Calculated properties

PBEsol run on layered perovskite La2Ti2O7 [P21, monoclinic] finished: electron effective mass = 1.41 m_e
AK13 run on Y3ScO6 [R3] (remark: doubtful) finished: electron effective mass = 2.24 m_e
PBEsol run on Sc2C3N6 [R-3c, rhombohedral], pressure: 10 GPa finished: electron effective mass = 1.15 m_e
LDA run on In2Se3S2 [Cm, monoclinic] finished: electron effective mass = 0.20 m_e
PBEsol run on Cu2HPS4 [P1, triclinic] finished: electron effective mass = 0.48 m_e
r2SCAN run on PbCdSe2 [P3m1, trigonal], pressure: 2 GPa (remark: doubtful) finished: electron effective mass = 0.76 m_e
TASK run on C4H6N2O4 [P-1], at 1 GPa (remark: doubtful) finished: electron effective mass = 4.90 m_e
r2SCAN run on Ba3Sc2Cu2O5S2 [I4/mmm, tetragonal], -1% isotropic strain within the (110) plane finished: electron effective mass = 0.46 m_e
r2SCAN run on BaAl2Hf2O8 [P-3, trigonal] finished: electron effective mass = 0.51 m_e
WC run on NaCaLuH6 [P-6, hexagonal] (remark: doubtful) finished: electron effective mass = 1.08 m_e
PBEsol run on ordered CuI0.75Cl0.25 [P-43m, cubic], -1% isotropic strain within the (001) plane finished: electron effective mass = 0.16 m_e
rVV10 run on C4Cl6 [C2/m, monoclinic] (remark: doubtful) finished: electron effective mass = 1.50 m_e